Relaxed structures from a DFT study of these cases, among others:
- MoO2Cl2 adsorbed on a full inhibitor layer of butanethiol (bound by BuSH → C4H9S* + ½ H2; 6.1 per nm²) on bare W(110)
- the reaction [C4H9S]* + MoO2Cl2 → Cl* + [C4H9S]MoO2Cl* at a full inhibitor layer of butanethiol (bound by BuSH → C4H9S* + ½ H2; 6.1 per nm²) on bare W(110)
- the reaction MoO2Cl2 → MoO2Cl* + Cl* at a full inhibitor layer of butanethiol (bound by BuSH → C4H9S* + ½ H2; 6.1 per nm²) on bare W(110)
- the reaction MoO2Cl2 → MoOCl2* + O* at a full inhibitor layer of butanethiol (bound by BuSH → C4H9S* + ½ H2; 6.1 per nm²) on bare W(110)
- MoO2Cl2 adsorbed on a full inhibitor layer of butanethiol (bound by BuSH → C4H9S* + ½ H2; 6.1 per nm²), less one molecule per cell, on bare W(110)
- the reaction MoO2Cl2 → MoOCl2* + O* at a full inhibitor layer of butanethiol (bound by BuSH → C4H9S* + ½ H2; 6.1 per nm²), less one molecule per cell, on bare W(110)
- the reaction MoO2Cl2 → MoO2Cl2* (between the inhibitors) at a full inhibitor layer of butanethiol (bound by BuSH → C4H9S* + ½ H2; 6.1 per nm²), less one molecule per cell, on bare W(110)
- the reaction MoO2Cl2 → MoO2Cl* + Cl* at a full inhibitor layer of butanethiol (bound by BuSH → C4H9S* + ½ H2; 6.1 per nm²), less one molecule per cell, on bare W(110)

They can include metastable forms and reference structures, such as a clean host or a free molecule. Learned potentials proposed many of the starting structures, and made any amorphous part.

A slab (C32Cl2H72MoO2S8W84), relaxed in r2SCAN+rVV10 with the first 42 atoms held:
201
Lattice="12.9382 0 0 -5.9863 11.47 0 0 0 30" pbc="T T F"
W 3.862 0.273 6
W 11.586 0.819 6
W 6.373 1.365 6
W 1.159 1.912 6
W 8.883 2.458 6
W 3.669 3.004 6
W -1.545 3.55 6
W 6.179 4.096 6
W 0.965 4.643 6
W 8.69 5.189 6
W 3.476 5.735 6
W -1.738 6.281 6
W 5.986 6.827 6
W 0.772 7.374 6
W 8.497 7.92 6
W 3.283 8.466 6
W -1.931 9.012 6
W 5.793 9.558 6
W 0.579 10.104 6
W -4.635 10.651 6
W 3.09 11.197 6
W 0 0 8.235
W 7.724 0.546 8.235
W 2.51 1.092 8.235
W 10.235 1.639 8.235
W 5.021 2.185 8.235
W -0.193 2.731 8.235
W 7.531 3.277 8.235
W 2.317 3.823 8.235
W 10.042 4.37 8.235
W 4.828 4.916 8.235
W -0.386 5.462 8.235
W 7.338 6.008 8.235
W 2.124 6.554 8.235
W -3.09 7.101 8.235
W 4.635 7.647 8.235
W -0.579 8.193 8.235
W 7.145 8.739 8.235
W 1.931 9.285 8.235
W -3.283 9.832 8.235
W 4.441 10.378 8.235
W -0.772 10.924 8.235
W 3.859 0.276 10.452
W 11.585 0.816 10.487
W 6.378 1.354 10.458
W 1.165 1.914 10.499
W 8.877 2.468 10.456
W 3.685 3 10.453
W -1.546 3.556 10.499
W 6.171 4.104 10.457
W 0.957 4.629 10.481
W 8.694 5.187 10.451
W 3.463 5.727 10.498
W -1.75 6.293 10.453
W 5.982 6.827 10.467
W 0.771 7.359 10.498
W 8.484 7.919 10.457
W 3.277 8.457 10.454
W -1.921 9.008 10.457
W 5.798 9.569 10.493
W 0.581 10.1 10.468
W -4.623 10.65 10.455
W 3.097 11.206 10.494
W 7.712 0.547 12.623
W 2.52 1.086 12.623
W 5.023 2.168 12.64
W -0.21 2.703 12.621
W 7.515 3.271 12.63
W 10.032 4.375 12.622
W 4.833 4.927 12.645
W 2.161 6.615 12.617
W -3.107 7.094 12.639
W -0.572 8.202 12.644
W 7.151 8.729 12.622
W -3.281 9.814 12.629
W 4.393 10.298 12.63
W 7.339 5.998 12.653
W 4.63 7.614 12.698
W 1.904 9.267 12.699
W -0.781 10.92 12.654
W 10.198 1.642 12.774
W 2.356 3.788 12.77
W -0.436 5.479 12.768
W -5.967 11.439 12.774
S 11.197 0.179 14.418
S 0.634 4.097 14.411
S 9.049 3.103 14.524
S 4.137 3.471 14.517
S -1.547 6.907 14.514
S 6.362 7.263 14.49
S 0.794 10.643 14.494
S -4.138 11.095 14.522
H 6.597 1.208 15.741
H 8.254 8.046 15.729
H 3.721 0.441 15.778
H 5.855 4.504 15.834
H 8.941 5.148 15.774
H -1.411 8.924 15.807
H 8.217 0.512 15.924
H 2.332 1.529 15.947
C 7.183 8.109 15.947
H 6.887 9.161 15.913
C 7.148 0.287 15.957
C 2.646 0.483 15.983
C 9.455 4.205 15.984
C 4.785 4.376 16.027
H 10.532 4.388 15.953
H 4.306 5.359 16.028
C -1.042 7.914 16.013
H 0.051 7.932 16.017
C 0.825 4.425 16.22
C 11.267 0.313 16.261
H 1.9 4.513 16.38
H 0.371 5.403 16.38
H 12.333 0.379 16.486
H 10.807 1.28 16.476
H 5.05 9.696 16.746
H 3.553 10.589 16.745
H 0.651 2.378 16.846
H -0.866 3.251 16.824
C 4.61 10.659 17.019
C 0.196 3.348 17.074
H 4.903 2.566 17.175
H 7.918 3.39 17.237
H 7.124 6.386 17.224
H -2.714 7.23 17.174
H -3.394 10.216 17.237
H -0.34 10.903 17.227
C 4.512 3.585 17.289
C 9.001 3.559 17.277
C -1.627 7.328 17.281
C 6.811 7.437 17.253
C 0.737 11.113 17.26
C -3.724 11.261 17.274
H 9.453 2.565 17.379
H 3.431 3.479 17.436
H -1.245 6.311 17.433
H 5.72 7.427 17.376
H 1.232 10.141 17.38
H -4.817 11.225 17.369
H 6.594 1.524 18.295
Cl 2.376 6.763 18.306
H 8.54 8.192 18.286
H 3.932 0.54 18.403
H 6.211 4.282 18.406
H 8.92 5.392 18.402
C 7.457 8.137 18.446
H -1.721 9.174 18.38
C 2.843 0.48 18.504
C 7.04 0.535 18.458
H 8.122 0.703 18.498
H 2.491 1.517 18.537
C 5.123 4.237 18.527
C 9.357 4.393 18.504
H 10.442 4.545 18.533
C -1.295 8.173 18.508
H 7.111 9.176 18.477
C 4.751 10.895 18.522
C 0.35 3.658 18.559
H 4.782 5.274 18.6
H -0.21 8.315 18.566
H 10.31 0.402 18.776
H 1.412 3.76 18.805
H -0.09 4.636 18.777
H 5.815 10.965 18.777
H 4.513 8.828 19.116
H 3.017 9.752 19.133
H 11.582 2.501 19.222
H 0.168 1.618 19.267
C 4.087 9.806 19.348
C -0.289 2.596 19.438
H 5.067 2.441 19.752
C 4.767 3.491 19.806
H 7.808 3.622 19.821
C 8.893 3.75 19.804
H 7.532 6.429 19.785
H -2.883 7.402 19.777
C -1.8 7.549 19.802
C 7.157 7.455 19.771
H -3.131 10.214 19.812
C -3.508 11.24 19.801
H -0.511 11.293 19.786
C 0.573 11.427 19.782
H 9.34 2.76 19.934
H -4.593 11.189 19.929
H 3.688 3.519 19.986
H -1.338 6.573 19.974
H 6.084 7.41 19.957
H 1.017 10.451 19.983
H 4.205 9.98 20.418
H -0.178 2.846 20.494
H 6.814 0.615 20.616
Mo 1.945 6.818 20.579
H 7.616 7.988 20.607
H 2.89 0.288 20.668
H 5.25 3.939 20.676
H 9.174 4.355 20.668
H -1.556 8.175 20.661
O 0.972 5.493 21.002
O 1.238 8.307 20.982
Cl 4.01 6.624 21.544

A slab (C32Cl2H72MoO2S8W84, net moment 0.6 μB), relaxed in r2SCAN+rVV10 with the first 42 atoms held:
201
Lattice="12.9382 0 0 -5.9863 11.47 0 0 0 30" pbc="T T F"
W 3.862 0.273 6
W 11.586 0.819 6
W 6.373 1.365 6
W 1.159 1.912 6
W 8.883 2.458 6
W 3.669 3.004 6
W -1.545 3.55 6
W 6.179 4.096 6
W 0.965 4.643 6
W 8.69 5.189 6
W 3.476 5.735 6
W -1.738 6.281 6
W 5.986 6.827 6
W 0.772 7.374 6
W 8.497 7.92 6
W 3.283 8.466 6
W -1.931 9.012 6
W 5.793 9.558 6
W 0.579 10.104 6
W -4.635 10.651 6
W 3.09 11.197 6
W 0 0 8.235
W 7.724 0.546 8.235
W 2.51 1.092 8.235
W 10.235 1.639 8.235
W 5.021 2.185 8.235
W -0.193 2.731 8.235
W 7.531 3.277 8.235
W 2.317 3.823 8.235
W 10.042 4.37 8.235
W 4.828 4.916 8.235
W -0.386 5.462 8.235
W 7.338 6.008 8.235
W 2.124 6.554 8.235
W -3.09 7.101 8.235
W 4.635 7.647 8.235
W -0.579 8.193 8.235
W 7.145 8.739 8.235
W 1.931 9.285 8.235
W -3.283 9.832 8.235
W 4.441 10.378 8.235
W -0.772 10.924 8.235
W 3.858 0.276 10.452
W 11.584 0.814 10.485
W 6.376 1.356 10.459
W 1.166 1.913 10.493
W 8.88 2.467 10.46
W 3.684 3.003 10.457
W -1.547 3.557 10.494
W 6.17 4.103 10.458
W 0.956 4.627 10.479
W 8.694 5.186 10.452
W 3.463 5.726 10.498
W -1.746 6.293 10.456
W 5.982 6.826 10.466
W 0.771 7.358 10.498
W 8.486 7.919 10.458
W 3.278 8.457 10.451
W -1.921 9.007 10.458
W 5.801 9.568 10.488
W 0.58 10.1 10.466
W -4.625 10.653 10.46
W 3.095 11.208 10.488
W 7.71 0.549 12.62
W 2.518 1.085 12.621
W 5.02 2.171 12.645
W -0.219 2.689 12.614
W 7.512 3.268 12.635
W 10.03 4.371 12.622
W 4.83 4.931 12.649
W 7.339 5.996 12.648
W 2.163 6.618 12.616
W -3.103 7.093 12.642
W -0.568 8.201 12.648
W 7.154 8.728 12.618
W -3.282 9.811 12.635
W 4.402 10.313 12.619
W -0.783 10.919 12.649
W 4.632 7.622 12.692
W 1.91 9.272 12.692
W 10.206 1.637 12.779
W 2.347 3.793 12.778
W -0.426 5.473 12.775
W 6.964 11.444 12.778
S 0.6 4.039 14.416
S 11.176 0.141 14.452
S 9.048 3.126 14.526
S 4.123 3.487 14.512
S -1.528 6.9 14.506
S 6.375 7.262 14.489
S 0.787 10.647 14.488
S -4.114 11.11 14.527
H 6.572 1.211 15.738
H 8.287 8.04 15.706
H 3.773 0.388 15.783
H 8.843 5.151 15.794
H 8.192 0.519 15.939
H 5.762 4.571 15.887
C 7.22 8.102 15.941
H -1.329 8.859 15.874
H 6.923 9.154 15.921
C 7.124 0.292 15.957
C 2.702 0.44 16.001
H 2.401 1.49 16.006
C 9.378 4.221 16.008
H 10.45 4.432 16.014
C -1.017 7.825 16.05
C 4.7 4.374 16.059
H 4.161 5.325 16.079
H 0.076 7.784 16.077
H 4.705 9.124 16.061
H 3.218 10.018 16.079
C 0.639 4.118 16.261
C 4.973 11.249 16.258
H -1.102 2.889 16.542
H 1.694 4.175 16.534
H 0.173 5.068 16.523
C 4.209 9.973 16.54
H 0.402 2.001 16.551
H 10.458 0.661 16.663
H 5.989 11.221 16.661
C -0.064 2.932 16.891
H -2.75 7.19 17.143
H 4.906 2.538 17.15
H 7.829 3.355 17.214
H 7.175 6.373 17.213
C 6.852 7.421 17.241
H -3.34 10.14 17.213
H -0.372 10.897 17.213
C 0.706 11.096 17.246
C 4.457 3.53 17.292
C 8.909 3.537 17.276
C -1.662 7.226 17.281
H 5.763 7.399 17.35
H 1.191 10.119 17.336
H -4.768 11.144 17.35
C -3.674 11.183 17.272
H 9.377 2.547 17.352
H 3.383 3.365 17.428
H -1.339 6.186 17.404
H 3.808 7.589 17.974
H 2.309 8.496 18.03
C 4.093 9.748 18.045
H 3.969 0.445 18.434
H 6.509 1.435 18.397
C -0.021 3.021 18.415
H 6.1 4.308 18.444
H 8.794 5.341 18.445
C 7.467 8.121 18.45
H 8.558 8.096 18.366
C 3.337 8.478 18.399
H -1.677 9.035 18.442
H 7.196 9.183 18.424
C 2.878 0.38 18.522
C 7.025 0.472 18.471
H 8.094 0.712 18.46
C 9.239 4.343 18.528
C -1.315 8.006 18.545
H 5.096 9.712 18.484
H 3.598 10.61 18.506
H 2.521 1.414 18.565
C 5.017 4.174 18.557
H 10.321 4.504 18.571
H -0.227 8.074 18.645
H 1.02 3.079 18.748
H -0.471 3.965 18.738
H 4.592 5.176 18.673
H -0.263 0.901 18.809
H 11.161 1.805 18.798
O 1.925 5.662 18.883
C -0.724 1.853 19.088
H 3.297 8.35 19.482
H 5.08 2.322 19.698
C 4.713 3.347 19.799
H 7.691 3.522 19.816
C 8.773 3.67 19.812
H 7.284 6.45 19.827
H -2.981 7.291 19.753
C -1.892 7.367 19.801
C 7.019 7.509 19.769
H -3.112 10.098 19.81
H -0.39 11.021 19.825
C -3.484 11.125 19.807
C 0.679 11.245 19.777
H 9.239 2.689 19.933
H -1.497 6.356 19.939
H 5.935 7.575 19.885
H 1.209 10.295 19.88
H -4.568 11.083 19.932
H 3.635 3.295 19.973
H -0.678 1.942 20.174
Mo 1.793 6.114 20.53
H 6.914 0.395 20.64
H 7.478 8.014 20.62
H 2.916 0.163 20.68
H 5.164 3.783 20.69
H 9.033 4.269 20.686
H -1.622 7.938 20.69
O 1.001 7.597 20.77
Cl 3.841 6.21 21.565
Cl 0.725 4.425 21.661

A slab (C32Cl2H72MoO2S8W84), relaxed in r2SCAN+rVV10 with the first 42 atoms held:
201
Lattice="12.9382 0 0 -5.9863 11.47 0 0 0 30" pbc="T T F"
W 3.862 0.273 6
W 11.586 0.819 6
W 6.373 1.365 6
W 1.159 1.912 6
W 8.883 2.458 6
W 3.669 3.004 6
W -1.545 3.55 6
W 6.179 4.096 6
W 0.965 4.643 6
W 8.69 5.189 6
W 3.476 5.735 6
W -1.738 6.281 6
W 5.986 6.827 6
W 0.772 7.374 6
W 8.497 7.92 6
W 3.283 8.466 6
W -1.931 9.012 6
W 5.793 9.558 6
W 0.579 10.104 6
W -4.635 10.651 6
W 3.09 11.197 6
W 0 0 8.235
W 7.724 0.546 8.235
W 2.51 1.092 8.235
W 10.235 1.639 8.235
W 5.021 2.185 8.235
W -0.193 2.731 8.235
W 7.531 3.277 8.235
W 2.317 3.823 8.235
W 10.042 4.37 8.235
W 4.828 4.916 8.235
W -0.386 5.462 8.235
W 7.338 6.008 8.235
W 2.124 6.554 8.235
W -3.09 7.101 8.235
W 4.635 7.647 8.235
W -0.579 8.193 8.235
W 7.145 8.739 8.235
W 1.931 9.285 8.235
W -3.283 9.832 8.235
W 4.441 10.378 8.235
W -0.772 10.924 8.235
W 6.385 1.354 10.443
W 3.69 2.981 10.44
W 6.179 4.086 10.442
W -1.762 6.284 10.442
W 6.008 6.797 10.432
W 3.856 0.26 10.455
W 11.591 0.826 10.51
W 1.152 1.916 10.49
W 8.88 2.453 10.463
W -1.55 3.551 10.524
W 0.968 4.64 10.499
W 8.687 5.183 10.463
W 3.479 5.712 10.493
W 0.773 7.364 10.524
W 8.486 7.927 10.452
W 3.263 8.452 10.493
W -1.936 9.005 10.454
W 5.788 9.57 10.459
W 0.581 10.098 10.468
W -4.63 10.645 10.457
W 3.092 11.193 10.508
W 4.666 7.631 12.53
W 7.725 0.551 12.619
W 5.03 2.167 12.622
W 7.49 3.281 12.624
W 2.368 3.663 12.646
W 9.976 4.392 12.637
W -3.139 7.11 12.628
W -0.657 8.22 12.605
W 7.158 8.787 12.639
W -0.775 10.898 12.623
W 6.906 11.417 12.637
W 2.541 1.054 12.663
W -0.149 2.818 12.723
W 4.822 4.884 12.703
W -0.544 5.509 12.736
W 7.291 6.035 12.666
W -3.312 9.846 12.675
W 10.176 1.647 12.79
W 2.061 6.468 12.793
W 1.909 9.251 12.809
W 4.384 10.331 12.756
O 3.894 6.296 13.968
S 12.027 1.337 14.419
S 1.049 4.684 14.385
O 1.798 7.816 14.374
S 8.978 3.01 14.525
S -1.601 6.944 14.522
S 0.802 10.755 14.498
S 4.289 3.36 14.613
S 6.598 7.495 14.636
Mo 3.686 8.273 14.693
S -3.802 11.158 14.706
Cl 4.398 10.401 15.301
H 6.339 4.077 15.697
H 10.674 4.311 15.723
H 8.322 0.64 15.793
H 9.072 5.07 15.783
H 8.683 7.94 15.76
H 0.047 8.15 15.824
H -1.605 11.245 15.789
C 9.611 4.127 15.903
H -1.553 8.931 15.862
C 7.31 0.283 15.986
H 6.628 1.139 15.994
C 5.289 4.155 15.992
H 5.003 5.211 16.001
H 2.65 5.378 15.966
C -1.023 7.981 15.972
C 3.386 0.133 16.06
H 3.413 1.226 16.083
C -0.423 1.764 16.148
H 0.665 1.829 16.076
C 1.571 5.282 16.079
H 1.156 6.288 16.137
C 7.639 8.052 16.071
H 7.425 9.12 16.165
H -0.831 2.761 16.313
H 6.505 11.266 17.01
Cl 3.6 7.671 17.109
H 1.867 10.006 17.109
H 10.987 0.666 17.191
C 12.073 0.787 17.215
H 9.825 2.464 17.245
H 1.626 3.42 17.152
C 9.339 3.446 17.23
C 1.247 10.901 17.233
H 5.355 2.451 17.313
H 8.264 3.246 17.317
C 4.989 3.485 17.318
H 0.115 4.302 17.33
C 1.202 4.423 17.263
H -0.898 6.268 17.256
H 7.625 6.257 17.257
C -1.337 7.271 17.271
C 7.282 7.296 17.334
H -2.42 7.126 17.356
H 6.192 7.259 17.431
H -2.978 9.95 17.391
H 0.219 10.552 17.377
C -3.108 11.038 17.376
H -4.19 11.202 17.445
H 3.903 3.42 17.456
H 8.741 0.504 18.32
H 6.673 4.337 18.358
C 9.809 4.261 18.43
H -2.046 4.421 18.358
H 9.358 5.258 18.395
H 0.275 8.139 18.398
H 4.633 0.086 18.529
C 7.7 0.195 18.469
C 5.59 4.246 18.497
H 2.798 5.181 18.496
H 5.201 5.27 18.491
H -3.982 7.989 18.519
C -0.812 8.029 18.487
H -1.219 9.046 18.484
C 3.544 0.196 18.597
H 7.12 1.122 18.571
C -0.447 1.262 18.603
H 3.356 1.276 18.584
H 0.644 1.356 18.648
C 1.714 5.053 18.56
H 1.314 6.067 18.649
C 7.863 7.955 18.582
H 7.535 9 18.607
H -0.843 2.269 18.773
H 2.181 9.911 19.646
H 6.414 10.785 19.557
H 10.91 0.24 19.679
C 12 0.323 19.696
H 1.773 3.224 19.732
C 1.599 10.831 19.737
H 9.93 2.595 19.817
C 5.295 3.579 19.833
C 9.472 3.586 19.753
C 1.349 4.231 19.787
H -0.757 6.325 19.831
C -1.167 7.338 19.798
H 5.692 2.56 19.865
H 8.392 3.454 19.861
H 0.265 4.12 19.886
H 7.772 6.213 19.88
H -2.25 7.257 19.922
C 7.437 7.254 19.866
H 0.559 10.549 19.926
C -2.943 11.072 19.907
H 4.218 3.516 20.008
H 6.348 7.25 19.957
H -2.732 10.001 19.963
H -4.026 11.194 20.002
H 9.824 4.174 20.603
H 1.96 11.378 20.611
H 12.297 0.671 20.687
H 5.735 4.136 20.663
H 1.72 4.7 20.7
H 7.848 7.749 20.748
H -0.771 7.885 20.656
H 3.511 0.081 20.77

A slab (C32Cl2H72MoO2S8W84, net moment 1.2 μB), relaxed in r2SCAN+rVV10 with the first 42 atoms held:
201
Lattice="12.9382 0 0 -5.9863 11.47 0 0 0 30" pbc="T T F"
W 3.862 0.273 6
W 11.586 0.819 6
W 6.373 1.365 6
W 1.159 1.912 6
W 8.883 2.458 6
W 3.669 3.004 6
W -1.545 3.55 6
W 6.179 4.096 6
W 0.965 4.643 6
W 8.69 5.189 6
W 3.476 5.735 6
W -1.738 6.281 6
W 5.986 6.827 6
W 0.772 7.374 6
W 8.497 7.92 6
W 3.283 8.466 6
W -1.931 9.012 6
W 5.793 9.558 6
W 0.579 10.104 6
W -4.635 10.651 6
W 3.09 11.197 6
W 0 0 8.235
W 7.724 0.546 8.235
W 2.51 1.092 8.235
W 10.235 1.639 8.235
W 5.021 2.185 8.235
W -0.193 2.731 8.235
W 7.531 3.277 8.235
W 2.317 3.823 8.235
W 10.042 4.37 8.235
W 4.828 4.916 8.235
W -0.386 5.462 8.235
W 7.338 6.008 8.235
W 2.124 6.554 8.235
W -3.09 7.101 8.235
W 4.635 7.647 8.235
W -0.579 8.193 8.235
W 7.145 8.739 8.235
W 1.931 9.285 8.235
W -3.283 9.832 8.235
W 4.441 10.378 8.235
W -0.772 10.924 8.235
W 6.179 4.087 10.446
W 6.008 6.794 10.435
W 3.855 0.264 10.46
W 11.587 0.818 10.502
W 6.38 1.357 10.451
W 1.149 1.909 10.473
W 8.881 2.454 10.465
W 3.69 2.987 10.45
W -1.551 3.552 10.518
W 0.968 4.642 10.479
W 8.69 5.183 10.467
W 3.476 5.715 10.486
W -1.756 6.283 10.45
W 0.772 7.364 10.521
W 8.488 7.926 10.455
W 3.262 8.455 10.491
W -1.935 9.006 10.456
W 5.788 9.569 10.458
W 0.581 10.101 10.47
W -4.629 10.643 10.46
W 3.091 11.192 10.512
W 4.678 7.623 12.505
W 7.725 0.556 12.619
W 5.024 2.179 12.647
W 7.494 3.284 12.627
W 2.302 3.694 12.594
W 9.986 4.388 12.64
W -3.131 7.109 12.629
W -0.653 8.215 12.603
W -0.771 10.901 12.623
W 6.902 11.419 12.626
W 2.542 1.075 12.665
W -0.167 2.8 12.689
W 4.825 4.879 12.723
W 7.297 6.038 12.667
W 7.161 8.79 12.651
W -3.308 9.851 12.682
W 10.19 1.642 12.792
W -0.489 5.49 12.758
W 2.068 6.498 12.811
W 1.903 9.241 12.823
W 4.37 10.324 12.777
O 3.917 6.304 13.939
S 12.058 1.348 14.422
S 1.157 4.738 14.446
O 1.934 7.868 14.396
S 8.99 2.98 14.518
S -1.595 6.891 14.511
S 0.806 10.76 14.492
S 4.434 3.401 14.694
S 6.65 7.523 14.679
Mo 3.858 8.285 14.743
S -3.766 11.177 14.712
Cl 4.347 10.509 15.319
H 6.596 3.918 15.719
H -2.223 4.274 15.684
H 8.791 7.902 15.728
H -1.547 11.22 15.742
H 8.259 0.689 15.811
H 9.108 5.017 15.811
H 0.116 8.083 15.756
C 9.66 4.077 15.895
C -0.949 7.917 15.941
H -1.479 8.869 15.864
C 3.457 0.12 16.042
C 7.28 0.254 16.011
H 0.751 1.888 16.018
C 5.559 4.083 16.02
H 5.364 5.16 16.029
H 2.81 5.436 15.974
H 6.538 1.055 16.075
H 3.5 1.212 16.074
C -0.333 1.798 16.13
C 1.734 5.338 16.119
C 7.762 8.03 16.076
H 1.319 6.34 16.218
H 7.575 9.102 16.193
H -0.755 2.787 16.311
H 1.953 9.944 17.016
H 6.658 11.292 16.965
H 1.842 3.446 17.129
H 11.135 0.662 17.213
C 12.218 0.802 17.2
H 9.934 2.391 17.195
C 9.437 3.367 17.216
H -0.776 6.189 17.199
C -1.229 7.186 17.238
Cl 3.798 7.713 17.159
C 1.315 10.812 17.217
H 8.368 3.154 17.335
C 1.405 4.439 17.286
H 7.782 6.232 17.259
H -2.308 7.022 17.336
C 7.439 7.269 17.347
H 5.555 2.416 17.393
C 5.219 3.459 17.363
H 0.322 4.296 17.373
H -2.882 9.926 17.368
H 0.308 10.423 17.401
C -3.004 11.016 17.367
H 4.129 3.426 17.481
H 6.353 7.23 17.471
H -4.082 11.188 17.471
H 8.844 0.4 18.264
H -1.92 4.331 18.312
C 9.939 4.167 18.413
H 6.897 4.325 18.404
H 9.484 5.163 18.403
H 0.385 8.06 18.358
H 4.776 0.022 18.476
C 7.821 0.059 18.46
C 5.814 4.232 18.536
H 3.018 5.174 18.509
H 5.421 5.254 18.521
C -0.699 7.931 18.458
H -3.8 7.965 18.495
H -1.122 8.941 18.478
C 3.692 0.157 18.572
H 7.227 0.964 18.644
H 3.527 1.241 18.567
C -0.266 1.267 18.58
H 0.824 1.376 18.596
C 1.937 5.033 18.591
C 8.046 7.927 18.583
H 7.716 8.971 18.616
H 1.529 6.04 18.72
H -0.67 2.266 18.775
H 2.409 9.727 19.507
H 6.652 10.779 19.515
H 11.134 0.204 19.679
C 12.223 0.307 19.673
H 2.034 3.17 19.706
C 9.64 3.474 19.736
C 1.816 10.628 19.687
H 10.093 2.481 19.772
C 1.603 4.172 19.8
H -0.605 6.204 19.768
C -1.027 7.212 19.76
H 5.917 2.558 19.918
H 8.563 3.348 19.876
C 5.514 3.574 19.876
H 0.523 4.049 19.918
H 7.988 6.185 19.883
H -2.107 7.116 19.898
C 7.651 7.225 19.875
H -2.603 9.961 19.934
H 0.796 10.314 19.926
C -2.776 11.04 19.893
H 4.436 3.506 20.045
H 6.564 7.219 19.992
H -3.848 11.202 20.024
H 10.022 4.049 20.582
H -0.624 7.747 20.623
H 2.223 11.135 20.564
H 3.725 0.023 20.743
H 12.535 0.65 20.662
H 5.945 4.14 20.705
H 1.99 4.616 20.72
H 8.082 7.722 20.748
